According to PBE0-D3(BJ)//ωB97X-D3(BJ), gaseous Co(CO)2(NO)(NCMe) (name: (acetonitrile)dicarbonyl(nitrosyl)cobalt) (remark: not checked against measurements) has a VDE of the anion (dissociated into weakly bound fragments) of 2.53 eV. According to CCSD(T)//ωB97X-D3(BJ), gaseous BMe3(SMe2) (name: (dimethyl sulfide)trimethylboron) (remark: not checked against measurements; the ion is at best metastable) has a VDE of the anion (dissociated into weakly bound fragments) of 3.13 eV. At the CCSD(T)//ωB97X-D3(BJ) level, gaseous Mo(NH3) (name: amminemolybdenum) (remark: not checked against measurements) shows a VDE of the anion (dissociated into weakly bound fragments) of 0.87 eV.